1. Ga3Al2N3Sb2 (R3m): PET-OMat-S (machine-learned potential) (remark: without LO-TO splitting) ω_max(Γ) 637 cm⁻¹